When Ca-substituted perovskite SrTiO₃ (4 Ca on Sr sites per 8 formula units) (one quasi-random cell, stress-free) is calculated with HSE06 on r²SCAN+rVV10 geometries (remark: not checked against measurements; the perovskite cell's tilts and polarity may come from its cation order), the E_form from 0.5 perovskite-type SrTiO₃ and 0.5 perovskite-type CaTiO₃ is 48.6 meV per formula unit.
We ran LDA on a SrTiO₃/CaTiO₃ superlattice (perovskite structure, (001) orientation) (1 and 1 cation planes in turn, stress-free) (remark: not checked against measurements) and found that its E_form from 0.5 perovskite-type SrTiO₃ and 0.5 perovskite-type CaTiO₃ is 69.3 meV per formula unit.